La2Al [P-62m] by DFT (r2SCAN) → E_form -0.28 eV/atom
LiCeEuSe3 [Cmcm] by r²SCAN+rVV10 → magnetic moment on the cerium atom 1.03 μB, magnetic moment on the europium atom 6.85 μB
Ca2Rh4GeAs3 [P-4m2] by DFT (r2SCAN) → K0 130 GPa
RbCrTe2 [P-3m1] by r²SCAN+rVV10 shifted to the HSE06 gap → ordinary-ray index of refraction at a wavelength of 589 nm 3.08, c-axis refractive index at 589 nm 3.37
Rb2IrH7 [C2/c] by DFT (r2SCAN) → rate of change of the band gap with pressure 134 meV/GPa, calculated ∂Eg/∂(ln V) -1.46 eV, calculated volume deformation potential of the minimum direct band gap -1.47 eV, bulk modulus (K) 10.9 GPa
LaAg3Ga3 [P21/m] by DFT (r2SCAN) → shortest Ga–Ga distance 2.57 Å, minimum Ag–Ga interatomic distance 2.60 Å, minimum La–Ga interatomic distance 3.26 Å
GdGaO3 [R-3c] by DFT (r2SCAN) → splitting between the lowest CB and the next like-spin CB 0.00 eV, mh* 2.0 mₑ, hole density-of-states effective mass 8.6 mₑ, hole effective density of states (Nv) at 300 K 6.4e+20 cm^-3, ΔE to next VB (same spin) 0.03 eV
C15H9Cl2NO3 [P-1] by r²SCAN+rVV10 → hull distance 398 meV atom⁻¹, E_coh per atom 5.17 eV/atom, density 1.69 g/cm^3
BaLaNiTe3 [Cmcm] by r²SCAN+rVV10 → ΔE to next VB (same spin) 0.00 eV
TiTaTe4 [P2/m] by r²SCAN+rVV10 → principal EFG component Vzz at the Ti site -3.61 ×10²¹ V/m², asymmetry parameter of the electric field gradient at Ti 0.13, magnitude of e²qQ/h at the Ti site 21.5 MHz, highest pure quadrupole resonance frequency of titanium 4.61 MHz, principal EFG component Vzz at the Ta site -18.1 ×10²¹ V/m², asymmetry parameter of the electric field gradient at Ta 0.18
C20H31N8O11V3Zn2 [P1] by hybrid DFT (HSE06) → calculated Eg^dir 3.50 eV, calculated electronic band gap Eg with SOC included 3.46 eV
HgIn2F2 [I4/mmm] by DFT (r2SCAN) → Hg 5d PDOS at EF (states/eV/Hg atom) 0.001, In 5s PDOS at EF (states/eV/In atom) 0.043, In 5p PDOS at EF (states/eV/In atom) 0.084, F 2p PDOS at EF (states/eV/F atom) 0.011
YCuAl [Pnma] by DFT (r2SCAN) → energy width ΔE of the hyperbolic window 0.00 eV, mean interband ε″ (800–2500 nm) 37
Mg2AlSbO6 [R3] by DFT (r2SCAN) → magnitude of e²qQ/h at the Sb site 7.53 MHz, highest pure quadrupole resonance frequency of antimony 2.26 MHz
Sr2Cu15Ga2 [R-3m] by DFT (r2SCAN) → ε2^inter(0.5 eV) 150, ε2^inter(0.75 eV) 74, ε2^inter(1 eV) 43, ε2^inter(1.25 eV) 29, ε2^inter(1.5 eV) 18, ε2^inter(2 eV) 12
BaW2O6 [C2/m] by r²SCAN+U → conduction-band effective mass 5.40 mₑ